Simulation summary

We ran PBEsol on 6-atom triangular cobalt adislands on the (0001) face of cobalt metal (Co) (P6<sub>3</sub>/mmc, #194) (6×6 cell, unreconstructed, 1 ML high in bulk stacking, all A-step edges (square microfacets) vs. all B-step edges (triangular microfacets)) (remark: not checked against measurements; includes the corners and the periodic images) and found that its relative energy of the island with A-type edges with respect to the one with B-type edges is 281 meV and its energy of the A-step island relative to the B-step island, per interatomic spacing along the perimeter is 27.0 meV.